Simulation summary

Calculations on an ordered monolayer of the phosphonic acid C6H7O3P (R-PO(OH)2 → RPO3* + H2, R = phenyl) on clean Ni(111) single-crystal surface (Γ = 4.81 molecules nm⁻², 2/cell) with r2SCAN+rVV10 on rev-vdW-DF2 geometries (remark: this kind of calculation missed its lab check; such changes were mostly too negative) yield a work function shift ΔΦ on coating of -1.11 eV.